DFT results

1. O6Pb2TiZr (R3m), copper atom occupying a titanium lattice site: r2SCAN (remark: this charge state isn't settled) shortest Cu–O separation, defect charge -3 1.84 Å, off-center displacement of Cu (charge state -3) 0.93 Å
2. gaseous Mn(iPr-amd), name: (N,N'-diisopropylacetamidinato)manganese: r2SCAN-D4//ωB97X-D3(BJ) (remark: not checked against measurements) ionization energy without geometry relaxation 6.11 eV, first adiabatic ionization energy 5.85 eV, vertical electron affinity (VEA) 0.18 eV, adiabatic electron affinity Eea 0.23 eV, vertical detachment energy (VDE) of the anion 0.33 eV
3. NCH2CHN* on Al/Ni-terminated NiAl(110): rev-vdW-DF2 net Bader charge of the adsorbate -2.47 e, ΔΦ (after minus before adsorption) at one adsorbate per 0.94 nm² -0.65 eV, top harmonic vibrational frequency of the adsorbed species 2994 cm^-1
4. TiN(001)–amorphous HfO2–TiN(001) junction with O added at an areal density of 5.2 nm⁻², N atom (bonded to 1 N at 1.34 Å and 3 Ti at 1.94 to 2.01 Å; 2.6 Å from the defect's centre; 0.3 Å into the electrode from the electrode's outer plane) at interstitial F (2.3 Å into the electrode from the electrode's outer plane) in a stack: PBEsol ΔSCF on r2SCAN geometries (remark: atoms' shifts narrowly missed their lab check; one small model of the interface; the stack has a lower, rebuilt form; includes a wider rearrangement of the stack; atoms move off their sites; a lower structure may be missing) N 1s core-level shift relative to the same atom in the defect-free structure 0.43 eV, initial-state N 1s binding energy shift relative to the same atom in the defect-free structure 0.13 eV, N 1s chemical shift due to final-state effects, relative to the same atom in the defect-free system 0.30 eV
5. the reaction Al(iPr-amd)Cl* → AlCl* + iPr-amd* on Al-terminated θ-CuAl2(001), iPr-amd: N,N'-diisopropylacetamidinate: r2SCAN+rVV10//rev-vdW-DF2 (remark: the same calculation in rev-vdW-DF2 missed its lab check) forward barrier Ea,fwd, referenced to the adsorbed reactant 0.92 eV
6. amorphous In-Ga-Zn-O (In:Ga:Zn = 1:1:4), In atom (neighbours O at 2.01, 2.09, 2.17, 2.20 and 2.22 Å; nearest metal Zn at 2.67 Å; 4.36 Å from the defect) at an O vacancy (charge +1; the missing O was bonded to 1 Ga and 3 Zn; nearest metals Ga at 1.7 Å, Zn at 1.7 Å, Zn at 2.2 Å, Zn at 2.6 Å and Zn at 2.9 Å): r2SCAN (remark: a learned potential made the glass; this form is never the stable one in HSE06) s-projected atomic spin population (PAW sphere) 0.001 electrons, atomic p spin population (PAW sphere) 0.000 electrons, on-site d spin population (PAW sphere) 0.000 electrons
7. cubic GaP, titanium interstitial defect: HSE06 (remark: a lower state may be missing; a charge may not be stable; this method missed its lab check) q_max (stable charge states) 3 e
8. polar o-Hf0.5Zr0.5O2 with 18.8% of the cations replaced by Fe and 4.69% of the O sites left vacant as compensation, stress-free, Hf13Zr13Fe6O61 SQS supercell, one configuration: HSE06 (remark: not checked against measurements; an electronic state is unsure) mean optical dielectric constant 4.65
9. rutile O2Ti (P4_2/mnm), fluorine atom occupying an oxygen lattice site, charge 0, spin 1/2, about Cs symmetry, nucleus: O with 3 Ti at 1.88 to 2.02 Å, 2.02 Å from the atom with the most spin: HSE06 isotropic hyperfine parameter a for ¹⁷O 7.06 MHz, ¹⁷O anisotropic hfi parameter (A∥ − a)/2 -3.31 MHz, local spin population from Voronoi analysis 0.016 electrons, s-projected spin magnetization within the atom's PAW sphere -0.001 electrons, PAW-sphere p spin population of the atom -0.010 electrons
10. cubic Sc2O3 (Ia-3), Zr on Sc's site, in its lowest form at each charge: HSE06 (remark: not checked against measurements) P_min (q = +1, EF at VBM), lowest principal value of the elastic dipole tensor Pij (P > 0 for expansion) 1.7 eV, elastic dipole P_mid (intermediate eigenvalue, positive for outward expansion of the crystal), charge +1, EF = VBM 2.0 eV, highest elastic dipole principal value for the defect with charge +1, Fermi level at the top of the valence band (expansion positive) 2.1 eV
11. SiCl2CH2CHCH2 adsorbed on Si-terminated CoSi2(111): rev-vdW-DF2 net Bader charge of the adsorbate -0.66 e, ΔΦ (after minus before adsorption) at one adsorbate per 1.12 nm² -0.20 eV, top harmonic vibrational frequency of the adsorbed species 3020 cm^-1
12. amorphous In-Ga-Zn-O (In:Ga:Zn = 5:1:3), O atom (of a hydroxyl; neighbours Ga at 1.96 Å (which has 4 O), In at 2.27 Å (6 O), In at 2.30 Å (6 O); H at 1.001 Å; 1.0 Å from the defect) at interstitial H (charge +1; as a hydroxyl; nearest metals Zn at 2.4 Å, In at 2.6 Å, Ga at 2.6 Å, In at 2.8 Å and In at 3.1 Å): HSE06 on r2SCAN geometries (remark: such values missed their lab check; a learned potential made the glass) ¹⁷O NMR quadrupolar coupling parameter C_Q -4.85 MHz, EFG tensor asymmetry 0.20
13. bond scission in Ta(CH3O)(NH3)* to give Ta(NH3)* and CH3O* on the N-terminated ε-TaN(10-11) slab: harmonic transition-state theory on RPBE//rev-vdW-DF2 decadic logarithm of the forward rate coefficient in s⁻¹ at 200 °C -3.4, decadic logarithm of the forward rate coefficient in s⁻¹ at 300 °C -0.8, decadic logarithm of the forward rate coefficient in s⁻¹ at 400 °C 1.0, log10 kb (s⁻¹ per site, unit coverages) at 300 °C 2.7
14. Be + N system (two neutral atoms in free space), lowest-energy state found, with respect to the isolated atoms: scalar-relativistic PBE0 (remark: not checked against measurements) pair interaction energy at an interatomic distance of 1.2 Å -0.105 eV, pair interaction energy at an interatomic distance of 1.3 Å -0.947 eV
15. β-Si3N4(0001) with 6.0 OH/nm² and 6.0 NH/nm², reaction N-H* + MoOF4 → N-MoOF3* + HF, 1.50 nm² surface unit cell: r2SCAN+rVV10 (remark: other bonds change too; the slab has a lower form) length of the new Mo-N bond in the product 2.08 Å
16. atomic N on CN-precovered Mo(110) (5.3 CN/nm²), 1.12 nm² surface supercell: rev-vdW-DF2 (remark: the layer rearranges into a higher form than its reference, and a lower one may exist) closest N(ads)–Mo(surf) contact 1.98 Å